Within r²SCAN, Mn at the coincidence boundary between Ir (111) and Ti (0001) (areal solute density 1/1.02 nm⁻², commensurate 16:13 surface cells, θ = 13.9°, ε(Ti) = 2.7%, 2.7%) (remark: this method missed its lab check; an idealized interface, with no sites tried inside the Ti; the interface's composition is only metastable; a lower structure may exist; the conductor would break within itself first) is found to have a Rice-Wang change in the work of separation per solute atom (negative if embrittling) (solute on the Ir fracture surface) of -0.25 eV and a change in the work of separation per area (solute on the Ir fracture surface) of -0.04 J/m².
Within r²SCAN+rVV10//rev-vdW-DF2, CH3CH2CH2CH* dissociation to CH3CH2CH2C* + H* over the hexagonal MoSi2(10-11) surface with Si termination (remark: not checked against measurements) is found to have a reaction energy (each species adsorbed separately) of 0.22 eV.
Within DD-r²SCAN, an yttrium substitutional on zirconium in zircon-type ZrSiO4 (net magnetization 2 μB (q = +1), 1 μB (q = 0)) (remark: from an extrapolated curve; such values missed their lab check) is found to have a relaxation energy (charge +1, from the geometry of charge 0) of 1.21 eV and a Huang Rhys factor (charge +1, from the geometry of charge 0) of 28.
Within r²SCAN+rVV10, single-layer SnS-type SnGeSe2 with upper Ge/Se and lower Sn/Se atoms (coherent polarization switching at fixed lattice, s = path length over all atoms) (remark: not checked against measurements) is found to have a polar displacement of the metals along the armchair axis at s = 1.5 Å of -0.26 Å, a polar displacement of the metals along the armchair axis at s = 1.68 Å of -0.39 Å and a polar displacement of the metals along the armchair axis at s = 1.87 Å of -0.50 Å.
ZnF2* → ZnF* + F* on Pt(111) was studied in harmonic transition-state theory on r²SCAN+rVV10//rev-vdW-DF2 (remark: the same calculation in rev-vdW-DF2 missed its lab check on barriers), where its log10 of the forward rate constant in s⁻¹ (200 °C) equals 8.6, its log10 of the forward rate constant in s⁻¹ (300 °C) equals 9.2, its log10 of the forward rate constant in s⁻¹ (400 °C) equals 9.7, its log10 of the backward rate constant in s⁻¹ (300 °C, per site at unit coverages) equals 10.8 and its log10 of the reaction probability per collision from the gas (300 °C) equals 0.0.
Within ωB97M(2) with measured sublimation enthalpies and rev-vdW-DF2's formation energy of the solid, the overall reaction 5 TiF4(g) + 13 SiH3CH3(g) → Ti5Si3(s) + 10 SiH2F2(g) + 3 H2(g) + 13 CH4(g) (remark: the same calculation in ωB97M-V missed its lab check) is found to have a reaction enthalpy at 298 K of -9.06 eV.
Within rev-vdW-DF2, solid Pt(C9H12F6NO2)2 (C9H12F6NO2 has SMILES COCCN=C(C)CC([O-])(C(F)(F)F)C(F)(F)F) (hypothetical molecular solid isotypic with the palladium analogue, P-1, Z(primitive) = 1) (remark: this method missed its lab check on differences between like compounds; this functional's sublimation energies depend on the pseudopotentials) is found to have a static sublimation energy (no vibrations) of 165.7 kJ/mol, a sublimation enthalpy at 298 K of 159.9 kJ/mol, an energy to separate the crystal into unrelaxed molecules of 176.9 kJ/mol and an energy change of a free molecule on relaxing from its shape in the crystal of -11.2 kJ/mol.
An O atom (bonded to 3 Ga at 1.86 to 1.90 Å) (the lower in coupling of 2 such) in amorphous Ga-Zn oxide (Ga:Zn = 1:1) (defect-free, quenched sample 3) was studied in r²SCAN (remark: such values missed their lab check; a learned potential made the glass), where its quadrupole coupling C_Q of ¹⁷O equals 5.89 MHz and its field-gradient asymmetry η equals 0.35.
Within PBEsol on HSE06 geometries, a niobium substitutional on hafnium neighboring a sulfur substitutional on oxygen in m-hafnium oxide (charge -1, spin 1, on the O site with 3 Hf at a mean 2.08 Å, about C1 symmetry, nucleus: Nb with 6 O at 2.16 to 2.25 Å and 1 S at 2.34 Å, part of the defect and with the most spin) is found to have a net spin on the atom (in its Voronoi cell) of 1.262 electrons.
Within ωB97M-V with measured sublimation enthalpies and rev-vdW-DF2's formation energy of the solid, the reaction Ni(iPr-amd)2(g) + 2 SiH4(g) → NiSi2(s) + 2 CH3CH(CH3)NCHCH3(g) + 2 CH3CN(g) + C2H4(g) + 5 H2(g) (iPr-amd: N,N'-diisopropylacetamidinate) (remark: this method missed its lab check) is found to have a reaction enthalpy at 298 K of 1.11 eV.
Within HSE06 on r²SCAN geometries, bulk InSb (F-43m) in which 3.12% of the antimony sites are occupied by tin (impurity density 4.5×10²⁰ cm⁻³) (neutral dopants in a periodic supercell, lattice constants fixed at the undoped r2SCAN+rVV10 values, without SOC) (remark: not checked against measurements) is found to have a band velocity relative to the undoped band's (corrected for the array's band folding, at the Fermi surface) of 1.01, a spectral weight kept by the unfolded band (at the Fermi surface) of 90 %, a share of the band on Sn (at the Fermi surface) of 5.5 % and a share of the band on the replaced atom before doping (at the Fermi surface) of 2.5 %.
interstitial Ga near the interface of amorphous Al2O3 on amorphous InGa3Zn2O8 (1.3 Å into the amorphous InGa3Zn2O8 from interface 1, bonded to 4 O at charge +3, bonded to 1 Ga + 3 O at charge +1) was studied in HSE06 (remark: one site in one model; one charge is only metastable; includes a wider rearrangement of the stack; the defect moves or rebonds away from this site; not converged with the cell's size; an unsure charge correction; this method missed its lab check), where its transition level above valence band of amorphous Al2O3 (+3/+1) equals 3.17 eV and its transition level below conduction band of amorphous Al2O3 (+3/+1) equals 2.27 eV.
An In atom (in C2H6In; bonded to 2 C, and to 2 O of the surface) of the adsorbed product of the step O-H* + InMe3 → O-InMe2* + CH4 on (OH + H)/Ge(100)-(2×1) (one pair per dimer, all OH on one side of the row) (coverage = 0.78/nm2) was studied in r²SCAN+rVV10 (remark: the product may have lower forms), where its shortest bond length In-C equals 2.14 Å, its longest bond length In-C equals 2.15 Å, its shortest bond length In-O (to the surface) equals 2.09 Å, its longest bond length In-O (to the surface) equals 2.37 Å and its height above the adsorbate-free surface's top heavy atom equals 1.3 Å.
Within harmonic transition-state theory on r²SCAN+rVV10//rev-vdW-DF2, the reaction MoCp2Cl2* → MoCpCl2* + (Cp)* on Mo(110) precovered with 3.4 C2H5 per nm² (1.75 nm² cell) (remark: the same calculation in rev-vdW-DF2 missed its lab check on clean surfaces' barriers; any barrier to entering the layer is left out; only an estimate, as no saddle converged; may be too fast, as any rise to the separated fragments isn't counted) is found to have a log10 of the reaction probability per collision from the gas (300 °C, if the layer doesn't block it) of 0.0.
A Zn atom (bonded to 5 O at 2.00 to 2.24 Å) in amorphous In-Zn-O with In:Zn = 2:1 (defect-free, melt-quenched sample 4) was studied in r²SCAN (remark: such values missed their lab check; a learned potential made the glass), where its quadrupole coupling C_Q of ⁶⁷Zn equals 18.1 MHz and its field-gradient asymmetry η equals 0.53.
Within harmonic transition-state theory on RPBE//rev-vdW-DF2, the conversion of surface-bound HCOOH to surface-bound HCOO and one H adatom on Ir(111) with acac preadsorbed at an areal density of 1.9 nm⁻² (1.61 nm² cell, acac: acetylacetonate) is found to have a log10 of the forward rate constant in s⁻¹ (200 °C) of 12.0, a log10 of the forward rate constant in s⁻¹ (300 °C) of 12.2, a log10 of the forward rate constant in s⁻¹ (400 °C) of 12.3 and a log10 of the backward rate constant in s⁻¹ (300 °C, per site at unit coverages) of 8.5.
the reaction CCHCC* → CCHC* + C* on Si-terminated HfSi(210) (axes b < c < a) was studied in r²SCAN+rVV10//rev-vdW-DF2 (remark: the same calculation in rev-vdW-DF2 missed its lab check), where its activation barrier from the adsorbed reactant equals 1.33 eV.
Within RPBE//rev-vdW-DF2, the step cyclo[C(CH3)N(CH3)SiHN(CH3)]* → SiHN(C(CH3)(NCH3))(CH3)* on the Co(0001) slab (remark: not checked against measurements) is found to have a reaction energy (each species adsorbed separately) of -0.30 eV.
the reaction O2* → 2 O* on Ru(10-15) precovered with 2.4 Me-amd per nm² (1.69 nm² cell, Me-amd: N,N'-dimethylacetamidinate) was studied in harmonic transition-state theory on r²SCAN+rVV10//rev-vdW-DF2 (remark: the same calculation in rev-vdW-DF2 missed its lab check on clean surfaces' barriers; any barrier to entering the layer is left out), where its log10 of the reaction probability per collision from the gas (300 °C, if the layer doesn't block it) equals 0.0.
Ru on Si's site at the perfect 60° dislocation in Si [Fd-3m] (Burgers vector 1/2⟨110⟩, line along ⟨110⟩, glide plane (111), core structure: glide set, with a 5/7 ring and its core atoms paired along the line, one defect per 15.4 Å of line) was studied in r²SCAN (remark: this method missed its lab check; the clean dislocation would itself be charged), where its binding energy to the dislocation (positive if they attract, charge 0) equals 0.65 eV.
Within DD-r²SCAN + one-dimensional multiphonon theory with HSE06 coupling, a gold substitutional on germanium in argutite (germanium dioxide) (spin magnetic moments of 0 and 1 μB in charge states +1 and 0, respectively, metastable in charge state 0) (remark: the carrier changes its orbital on the way; from an extrapolated curve; other routes probably dominate; such values missed their lab check badly, and real capture can be far faster) is found to have a direct multiphonon capture cross-section at 300 K (electron capture at charge +1) of 4e-18 cm².
the reaction CH3C(CH)OH* → CH3C(CH)O* + H* on Co/Si-terminated CoSi2(110) was studied in harmonic transition-state theory on optB88-vdW//rev-vdW-DF2 (remark: the same calculation in rev-vdW-DF2 missed its lab check on barriers), where its log10 of the forward rate constant in s⁻¹ (200 °C) equals 10.8, its log10 of the forward rate constant in s⁻¹ (300 °C) equals 11.2, its log10 of the forward rate constant in s⁻¹ (400 °C) equals 11.6 and its log10 of the backward rate constant in s⁻¹ (300 °C, per site at unit coverages) equals 5.0.
An O atom (bonded to 3 Al at 1.77 to 1.98 Å; 2.1 Å from the defect's centre; 4.7 Å into the amorphous Al2O3 from the interface) at an O vacancy (charge +2; 4.3 Å into the amorphous Al2O3 from the interface) in a stack of amorphous Al2O3/amorphous InGaZnO4 heterostructure was studied in r²SCAN ΔSCF on HSE06 geometries (remark: atoms' shifts narrowly missed their lab check; one small model of the interface; includes a wider rearrangement of the stack), where its core-level O 1s binding-energy shift (relative to the mean line inside the amorphous Al2O3 without the defect) equals 0.40 eV.
Within GGA-PBEsol, the band of the Ru-C stretch of CH bonded to two C and Ru (2 modes per cell) at the reacting site before the step O-Ru(EtCp)* + N2H4 → O-Ru(NHNH2)* + EtCpH (earlier: Ru(EtCp)(dmpd) binds at O-H and loses dmpd as Hdmpd; dmpd = 2,4-dimethylpentadienyl) on alpha-cristobalite SiO2 (101) surface carrying 4.9 × 10¹⁴ single silanols/cm² (cell area 1.6 nm²) (remark: such values missed their lab check in r2SCAN+rVV10; another conformer than in r2SCAN+rVV10; less sure, as it couples to atoms that were held) is found to have a harmonic wavenumber (intensity-weighted mean) of 450 cm-1.